First-principles data

We ran r²SCAN on a substitutional Ca impurity at the Al site (CaAl) in ordered Sc0.125Al0.875N (Cm, no. 8) (an ordered alloy, on the 2a site with 4 N neighbours at a mean 1.91 Å) and found that its minimum Ca–N interatomic distance in charge state 0 is 2.19 Å, its off-center distance of the Ca dopant, charge state 0 is 0.12 Å, its minimum Ca–N interatomic distance in charge state -1 is 2.21 Å and its off-center distance of the Ca dopant, charge state -1 is 0.03 Å. We ran r²SCAN on Ca on C's site in Si2CN4 (Aea2) (remark: this charge state isn't settled) and found that its minimum Ca–N interatomic distance in charge state -1 is 2.24 Å, its off-center distance of the Ca dopant, charge state -1 is 1.91 Å, its minimum Ca–N interatomic distance in charge state -2 is 2.09 Å and its off-center distance of the Ca dopant, charge state -2 is 1.79 Å.